Crystal; Case; Functional; Stretched Rh-O bond length in the TS geometry (bond breaking) [Å]; Magnitude of the TS imaginary frequency with the slab atoms held fixed [cm^-1]; net Bader charge of the adsorbate at the transition state [e]; E_ZPE(TS) − E_ZPE(IS) [eV]
acac loss from adsorbed Rh(acac)(CO)₂, giving Rh(CO)₂* and acac*, over Rh(211) at a precoverage of 7.3 CO per nm²; 1.78 nm² cell, acac: acetylacetonate; rev-vdW-DF2; 2.82; 46; -0.20; -0.01